Computed values

formula  symmetry  functional  cell volume per atom [A^3/atom]
Li3HgCd2Sb3  I-4m2  r²SCAN  24.9
Li4NCl  R-3m  r²SCAN  12.5
Na<sub>6</sub>H<sub>2</sub>TeS  I-42m  r2SCAN+rVV10  19.1
NbTc<sub>2</sub>Si  Fm-3m  GGA-PBE  14.7
LuBi<sub>2</sub>S<sub>4</sub>Cl  C2/m  r²SCAN  24.4
ZnGeSiO<sub>5</sub>  C2/c  HSE  10.7
AuSbS  Pca2<sub>1</sub>  r2SCAN+D4  24.5
Ti<sub>4</sub>MoC<sub>4</sub>N  R-3m  r²SCAN  10.0
Cd2ZnTeO6  P-1  r2SCAN+rVV10  12.7
NaS<sub>2</sub>O<sub>3</sub>  C2  r2SCAN+rVV10  16.1
LaBi<sub>2</sub>O<sub>3</sub>  P-3m1  r2SCAN+rVV10  21.5
LiTi4Si4  Immm  r²SCAN  15.4
NaScIn<sub>2</sub>F<sub>6</sub>  Fm-3m  r2SCAN+rVV10  15.4
AgAuCl<sub>2</sub>  Pccm  vdW-DF-cx  24.2
Ca<sub>2</sub>PBr  R-3m  r2SCAN+rVV10  26.7
Ca(N<sub>3</sub>)<sub>2</sub>  C2/c  r²SCAN  14.4